compound & system & theory & remark & energy of mixing from GaTe and InTe as such sheets [meV/atom] \\
\hline
ordered In$_{0.5}$Ga$_{0.5}$Te & two-dimensional (2D) nanosheet & MS2 & doubtful: it includes the strain energy of another functional's geometry & 10.97 \\